Formula; Space group; Case; Functional; Remark; Result
Sr3PbF8; Cmmm; at the lattice parameters of Ca3PbF8; PW91; -; calculated E_g 5.2 eV
Ru4GeSi3; R3; (0001) in-plane biaxial strain of +1%; PET-OMAD-S (machine-learned potential); without LO-TO splitting; highest Γ-point phonon frequency 415 1/cm